First-principles data

Task: estimate the DD-r²SCANH with spin-orbit coupling result for LiYS2 in P-3m1.
Answer: excess of the least direct gap over the band gap by DD-r2SCANH 0.68 eV

Q: What does DFT-HSE06 give for PdNbSbO5 in Pm?
A: The calculated band gap is 2.16 eV.

Task: estimate the DFT-r2SCAN result for BaPtSn3 in I4mm.
Answer: magnetic moment 0.00 μB per atom

Q: What does r²SCAN+rVV10 give for In2(CH3)4(B12H12) in P-1?
A: The density is 1.95 g/cm³, the energy above competing phases is 48 meV/atom and the cohesive energy is 4.15 eV/atom.

Q: What does DFT-r2SCAN give for WBeB in P63/mmc?
A: The density is 12.22 g/cm³, the cohesive energy is 6.27 eV/atom and the states at Fermi level is 0.26 per eV per atom.

Q: What does DFT-r2SCAN give for LiZnP in P4/nmm?
A: The hole mass in the heaviest direction is 0.79 mₑ, the holes' distance to the next band at their edge is 0.00 eV, the electrons' least distance to the next band, among the states near their edge is 0.00 eV, the holes' least distance to the next band, among the states near their edge is 0.00 eV, the distance from the electrons' edge to the other spin's is 0.00 eV and the distance from the holes' edge to the other spin's is 0.00 eV.

Q: What does DFT-HSE06 give for KAcS2 in R-3m?
A: The calculated band gap is 3.77 eV.

Task: estimate the r²SCAN+rVV10 result for Rb2HfI6 in P-3m1.
Answer: calculated band gap 2.34 eV

Experimentally, Sb2Te3 (R-3m) has a formation enthalpy of -56.49 kJ/mol (273 K, metal solution calorimetry).
Q: What does r²SCAN+D4 give for α-Sb2Te3?
A: The formation energy is -0.13 eV per atom.

Q: What does DFT-r2SCAN give for wurtzite-stannite Cu2CdGeS4 in Pmn21?
A: The formation energy is -0.52 eV per atom.

Task: estimate the BEEF-vdW result for PbUO4 in R-3m.
Answer: density 9.62 g/cm³

Task: estimate the DFT-r2SCAN result for Cs2OsO4F2 in Cmc21.
Answer: static dielectric constant 6.6